Simulation summary

Task: estimate the PBEsol result for tetragonal BaAl₂ZrO₆ [P4/mmm] (at 10 gigapascals).
Answer: lattice constant a 3.691 Å, lattice constant c 7.340 Å, density 6.286 g/cm³, mean distance to the nearest neighbour 1.972 Å, shortest distance from O to its first shell of neighbours 1.791 Å and longest distance from O to its first shell of neighbours 1.879 Å

Q: What does PBE give for hexagonal Co₂AgPd [P-6m2] (+1.6% uniaxial strain parallel to [1-100])?
A: The lattice constant a is 2.729 Å, the lattice constant c is 26.44 Å, the density is 9.816 g/cm³, the mean distance to the nearest neighbour is 2.651 Å, the shortest distance from Pd to its first shell of neighbours is 2.623 Å and the longest distance from Pd to its first shell of neighbours is 2.729 Å.

Q: What does PBE give for tetragonal MgGeSi₂P₄ [I-4]?
A: The lattice constant a is 5.902 Å, the lattice constant c is 9.657 Å, the density is 2.735 g/cm³ and the mean distance to the nearest neighbour is 2.343 Å.

Task: estimate the PBE+U result for orthorhombic CsGdGeSe₄ [P2₁2₁2₁].
Answer: lattice constant a 6.847 Å, lattice constant b 7.172 Å and lattice constant c 18.80 Å

Q: What does PBEsol give for beta-CsCl?
A: The lattice constant a is 6.902 Å, the density is 3.401 g/cm³ and the mean distance to the nearest neighbour is 3.451 Å.
Experimentally, CsCl (Fm-3m) has a = 7.11 Å (β (B1, rock-salt), high-temperature phase, above 730 K) and a density of 3.23 g/cm³ (halite type, high-temperature phase).

Task: estimate the r2SCAN+D3(BJ) result for CdZnCl2Br2 [Cm].
Answer: lattice constant a 12.38 Å, lattice constant b 3.773 Å, lattice constant c 6.559 Å, density 4.530 g/cm³, mean distance to the nearest neighbour 2.552 Å and β of the conventional cell 102.3 °

Task: estimate the LDA result for monoclinic TiNbAl₆ [C2/m].
Answer: lattice constant a 9.322 Å, lattice constant b 3.783 Å, lattice constant c 7.572 Å, density 4.121 g/cm³, mean distance to the nearest neighbour 2.671 Å and β of the conventional cell 114.0 °

Task: estimate the PBE result for tetragonal LaNdCuO₄ [I4mm] (-0.8% uniaxial strain parallel to [110]).
Answer: lattice constant a 3.971 Å, lattice constant c 12.32 Å, density 7.017 g/cm³, mean distance to the nearest neighbour 2.188 Å, shortest distance from Cu to its first shell of neighbours 1.986 Å and longest distance from Cu to its first shell of neighbours 1.986 Å

Task: estimate the PBE result for HfTiO4 [Pc].
Answer: lattice constant a 4.976 Å, lattice constant b 4.984 Å, lattice constant c 5.367 Å, density 7.292 g/cm³, mean distance to the nearest neighbour 1.924 Å and β of the conventional cell 96.62 °
Experiment gives HfTiO4 (Pbcn) a density of 7.21 g/cm³.

Q: What does PBEsol give for hexagonal Hg₂InAs [P6₃/mmc] (at 2 gigapascals)?
A: The lattice constant a is 4.679 Å, the lattice constant c is 9.988 Å, the density is 10.36 g/cm³, the mean distance to the nearest neighbour is 2.847 Å and the mean distance from the Hg site to its 11 nearest neighbours is 3.226 Å.

Q: What does PBE give for orthorhombic Mn₆Pt₅Cu [Pmmm] ((010)-plane biaxial strain: -2.4%)?
A: The lattice constant a is 2.843 Å, the lattice constant b is 7.197 Å, the lattice constant c is 8.555 Å, the density is 12.98 g/cm³, the mean distance to the nearest neighbour is 2.688 Å and the shortest distance from Pt to its first shell of neighbours is 2.675 Å.

Q: What does PBE give for rhombohedral Al₂PAs [R3m] (at 1 gigapascals)?
A: The lattice constant a is 3.954 Å, the lattice constant c is 19.38 Å, the density is 3.034 g/cm³ and the mean distance to the nearest neighbour is 2.400 Å.

Q: What does PBE give for monoclinic VCrSe₂ [C2/m] (-2.4% uniaxial strain parallel to [010])?
A: The lattice constant a is 6.270 Å, the lattice constant b is 3.774 Å, the lattice constant c is 6.064 Å, the density is 6.041 g/cm³, the mean distance to the nearest neighbour is 2.579 Å and the shortest distance from Cr to its first shell of neighbours is 2.571 Å.

Q: What does LDA give for In3AlAs4 [Cm]?
A: The lattice constant a is 13.87 Å, the lattice constant b is 4.185 Å, the lattice constant c is 7.243 Å, the density is 5.385 g/cm³, the mean distance to the nearest neighbour is 2.518 Å and the β of the conventional cell is 100.0 °.

Q: What does PBEsol give for hexagonal ScTaP₂ [P-6m2] (P-6m2 ordering, 30% unlike pairs)?
A: The lattice constant a is 3.529 Å, the lattice constant c is 12.39 Å, the density is 7.150 g/cm³ and the mean distance to the nearest neighbour is 2.532 Å.

Task: estimate the PBE result for CsCl-type MnHg.
Answer: lattice constant a 3.309 Å, density 11.71 g/cm³ and mean distance to the nearest neighbour 2.866 Å
In the lab, MnHg (Pm-3m) shows a = 3.318 Å (B2, powder, 297 K, 52.4 at.% Mn by analysis, X-ray diffraction).

Q: What does PBEsol give for monoclinic CdMnTe₂ [Cm] ((001)-plane biaxial strain: +1.5%)?
A: The lattice constant a is 7.815 Å, the lattice constant b is 4.581 Å, the lattice constant c is 7.653 Å, the density is 5.447 g/cm³, the mean distance to the nearest neighbour is 2.716 Å and the shortest distance from Cd to its first shell of neighbours is 2.806 Å.

Task: estimate the r2SCAN+D3(BJ) result for monoclinic Mo₂SSe₂Te [Pm] (-1% uniaxial strain parallel to [010]).
Answer: lattice constant a 5.759 Å, lattice constant b 3.291 Å, lattice constant c 13.21 Å, density 6.758 g/cm³, mean distance to the nearest neighbour 2.517 Å and shortest distance from S to its first shell of neighbours 2.416 Å

Task: estimate the PBE+U result for orthorhombic RbFeZrF₇ [Cmcm].
Answer: lattice constant a 6.647 Å, lattice constant b 11.19 Å and lattice constant c 8.339 Å

Q: What does PBEsol give for orthorhombic TiGeO₄ [Cmmm] ((010)-plane biaxial strain: +0.5%)?
A: The lattice constant a is 6.431 Å, the lattice constant b is 6.420 Å, the lattice constant c is 2.911 Å, the density is 5.099 g/cm³, the mean distance to the nearest neighbour is 1.919 Å and the shortest distance from O to its first shell of neighbours is 1.902 Å.

Q: What does r2SCAN give for tetragonal Sr₂Hf₂O₅Te [I422] (at 4 gigapascals)?
A: The lattice constant a is 5.785 Å, the lattice constant c is 9.639 Å, the density is 7.617 g/cm³, the mean distance to the nearest neighbour is 2.318 Å, the shortest distance from Te to its first shell of neighbours is 2.704 Å and the longest distance from Te to its first shell of neighbours is 3.180 Å.

Q: What does rev-vdW-DF2 give for Ge2As2Te5 [P-3m1] (-1.2% biaxial strain in the (0001) plane)?
A: The lattice constant a is 4.103 Å, the lattice constant c is 16.89 Å, the density is 6.293 g/cm³, the mean distance to the nearest neighbour is 2.902 Å, the shortest distance from Te to its first shell of neighbours is 2.844 Å and the longest distance from Te to its first shell of neighbours is 3.018 Å.
When unstrained Ge2As2Te5 (trigonal, P-3m1) is measured, a = 4.084, c = 17.01 Å and the density is 6.3 g/cm³ (X-ray density).

Q: What does PBEsol give for orthorhombic BaSrHfZrO₆ [Pmmm]?
A: The lattice constant a is 4.142 Å, the lattice constant b is 5.860 Å, the lattice constant c is 5.863 Å, the density is 6.893 g/cm³, the mean distance to the nearest neighbour is 2.236 Å and the shortest distance from Hf to its first shell of neighbours is 2.062 Å.

Task: estimate the PBE+D3(BJ) result for monoclinic MgZnCl₄ [C2/m].
Answer: lattice constant a 11.92 Å, lattice constant b 3.589 Å, lattice constant c 6.211 Å, density 2.938 g/cm³, mean distance to the nearest neighbour 2.480 Å and β of the conventional cell 99.97 °